Simulation summary

Calculations on Hg3Se2Cl2 (I213) with r²SCAN+rVV10 and r²SCAN yield a largest longitudinal e of 0.25 C/m², a largest longitudinal d of 11.9 pC/N, a largest shear d of 20.6 pC/N, a size of hydrostatic d of 0.0 pC/N, a largest longitudinal g of 91.8 mV m/N and a largest thickness coupling k2 of 1.2 %.
With r²SCAN+rVV10 and r²SCAN, we obtain for MgCd7Te8 (F-43m) a largest longitudinal e of 0.12 C/m², a largest longitudinal d of 3.0 pC/N, a largest shear d of 5.3 pC/N, a size of hydrostatic d of 0.0 pC/N, a largest longitudinal g of 34.2 mV m/N and a largest thickness coupling k2 of 0.2 %.
With r²SCAN+rVV10 and r²SCAN, we obtain for In₂S₅ (Cc) a largest longitudinal e of 2.62 C/m², a largest longitudinal d of 139 pC/N, a largest shear d of 177 pC/N, a size of hydrostatic d of 20.1 pC/N, a largest longitudinal g of 196 mV m/N and a largest thickness coupling k2 of 30.9 %.
Calculations on CuSe₂Y (P3m1) with r2SCAN yield a largest longitudinal e of 0.33 C/m², a largest longitudinal d of 4.2 pC/N, a largest shear d of 8.3 pC/N, a size of hydrostatic d of 1.7 pC/N, a largest longitudinal g of 31.3 mV m/N and a largest thickness coupling k2 of 0.7 %.
With r²SCAN+rVV10 and r²SCAN, we obtain for AlCdSSb (R3m) a largest longitudinal e of 0.39 C/m², a largest longitudinal d of 3.6 pC/N, a largest shear d of 3.5 pC/N, a size of hydrostatic d of 3.9 pC/N, a largest longitudinal g of 38.3 mV m/N and a largest thickness coupling k2 of 1.5 %.
With r²SCAN+rVV10 and r²SCAN, we obtain for S₂Se (C2) a largest longitudinal e of 0.12 C/m², a size of hydrostatic d of 5.3 pC/N, a largest thickness coupling k2 of 1.2 %, a largest clamped film e31f of 0.10 C/m² and a largest harvesting figure of 0.16 GPa.
With r2SCAN, we obtain for Al₂CaO₄ (P2₁) a largest longitudinal e of 0.95 C/m², a largest longitudinal d of 7.1 pC/N, a largest shear d of 6.7 pC/N, a size of hydrostatic d of 5.7 pC/N, a largest longitudinal g of 73.8 mV m/N and a largest thickness coupling k2 of 6.2 %.
With r2SCAN, we obtain for aluminate sodalite Al₆Ca₄O₁₂Te a largest longitudinal e of 0.63 C/m², a largest longitudinal d of 7.9 pC/N, a largest shear d of 13.8 pC/N, a size of hydrostatic d of 0.0 pC/N, a largest longitudinal g of 96.2 mV m/N and a largest thickness coupling k2 of 3.5 %.
With r²SCAN+rVV10 and r²SCAN, we obtain for Ca2Bi10O17 (P1) a largest longitudinal e of 1.58 C/m², a largest thickness coupling k2 of 6.9 %, a largest shear thickness coupling k2 of 4.1 % and a largest clamped film e31f of 0.88 C/m².
With r2SCAN, we obtain for Cd₂OS (Cmc2₁) a largest longitudinal e of 1.40 C/m², a largest longitudinal d of 47.5 pC/N, a largest shear d of 58.5 pC/N, a size of hydrostatic d of 11.0 pC/N, a largest longitudinal g of 252 mV m/N and a largest thickness coupling k2 of 17.3 %.
With r2SCAN, we obtain for β-O₃PbTe a largest longitudinal e of 0.16 C/m², a largest longitudinal d of 6.8 pC/N, a largest shear d of 15.1 pC/N, a size of hydrostatic d of 8.6 pC/N, a largest longitudinal g of 26.6 mV m/N and a largest thickness coupling k2 of 0.2 %.
Calculations on C₄H₄Li₂O₆ (Cc) with r²SCAN+rVV10 and r²SCAN yield a largest longitudinal e of 0.46 C/m², a largest longitudinal d of 4.7 pC/N, a largest shear d of 9.7 pC/N, a size of hydrostatic d of 4.4 pC/N, a largest longitudinal g of 126 mV m/N and a largest thickness coupling k2 of 5.3 %.
With r²SCAN+U and HSE06, we obtain for F₃Fe₂O (Amm2) a largest longitudinal e of 0.74 C/m², a largest longitudinal d of 10.1 pC/N, a largest shear d of 23.0 pC/N, a size of hydrostatic d of 0.1 pC/N, a largest longitudinal g of 78.0 mV m/N and a largest thickness coupling k2 of 2.2 %.
With r2SCAN, we obtain for Ag₂BaS₄Sn (I222) a largest longitudinal e of 0.04 C/m², a largest longitudinal d of 1.3 pC/N, a largest shear d of 6.6 pC/N, a size of hydrostatic d of 0.0 pC/N, a largest longitudinal g of 11.9 mV m/N and a largest thickness coupling k2 of 0.0 %.
With r²SCAN+rVV10 and r²SCAN, we obtain for B₂S₅Sr₂ (P1) a largest longitudinal e of 0.18 C/m², a largest longitudinal d of 7.6 pC/N, a largest shear d of 18.7 pC/N, a size of hydrostatic d of 8.2 pC/N, a largest longitudinal g of 137 mV m/N and a largest thickness coupling k2 of 0.9 %.
Calculations on AsCs₂LiO₄ (Cmc2₁) with r2SCAN yield a largest longitudinal e of 0.04 C/m², a largest longitudinal d of 2.8 pC/N, a largest shear d of 6.8 pC/N, a size of hydrostatic d of 0.5 pC/N, a largest longitudinal g of 37.8 mV m/N and a largest thickness coupling k2 of 0.1 %.
Calculations on As₃PSn₂Zn₂ (C2) with r²SCAN+rVV10 and r²SCAN yield a largest longitudinal e of 0.08 C/m², a largest longitudinal d of 0.7 pC/N, a largest shear d of 1.0 pC/N, a size of hydrostatic d of 0.5 pC/N, a largest longitudinal g of 5.0 mV m/N and a largest thickness coupling k2 of 0.0 %.
Calculations on Ge4Se9 (Pca21) with r²SCAN+rVV10 and r²SCAN yield a largest longitudinal e of 0.05 C/m², a largest longitudinal d of 4.2 pC/N, a largest shear d of 9.6 pC/N, a size of hydrostatic d of 2.5 pC/N, a largest longitudinal g of 64.1 mV m/N and a largest thickness coupling k2 of 0.2 %.
Calculations on AgMg₂O₆W (P1) with r²SCAN and HSE06 yield a largest longitudinal e of 1.94 C/m², a largest longitudinal d of 17.4 pC/N, a largest shear d of 40.7 pC/N, a size of hydrostatic d of 4.5 pC/N, a largest longitudinal g of 88.8 mV m/N and a largest thickness coupling k2 of 8.1 %.
Calculations on C2H9Ag2N2S3Sb (Pc) with r²SCAN+rVV10 and r²SCAN yield a largest longitudinal e of 0.36 C/m², a largest longitudinal d of 11.9 pC/N, a largest shear d of 12.8 pC/N, a size of hydrostatic d of 9.4 pC/N, a largest longitudinal g of 137 mV m/N and a largest thickness coupling k2 of 4.0 %.
Calculations on InN₄PZn₂ (Pmn2₁) with r2SCAN yield a largest longitudinal e of 0.93 C/m², a largest longitudinal d of 3.9 pC/N, a largest shear d of 6.6 pC/N, a size of hydrostatic d of 0.5 pC/N, a largest longitudinal g of 36.7 mV m/N and a largest thickness coupling k2 of 2.4 %.
With r2SCAN, we obtain for N₄Sr₃W (Pmn2₁) a largest longitudinal e of 1.26 C/m², a largest longitudinal d of 42.7 pC/N, a largest shear d of 48.2 pC/N, a size of hydrostatic d of 9.9 pC/N, a largest longitudinal g of 244 mV m/N and a largest thickness coupling k2 of 16.3 %.
With r2SCAN, we obtain for IO₃Tl (R3m) a largest longitudinal e of 1.73 C/m², a largest longitudinal d of 58.3 pC/N, a largest shear d of 86.0 pC/N, a size of hydrostatic d of 46.6 pC/N, a largest longitudinal g of 309 mV m/N and a largest thickness coupling k2 of 42.7 %.
With r²SCAN+rVV10 and r²SCAN, we obtain for Cs₂Se₃ (Cmc2₁) a largest longitudinal e of 0.13 C/m², a largest longitudinal d of 6.7 pC/N, a largest shear d of 18.1 pC/N, a size of hydrostatic d of 6.8 pC/N, a largest longitudinal g of 85.8 mV m/N and a largest thickness coupling k2 of 0.9 %.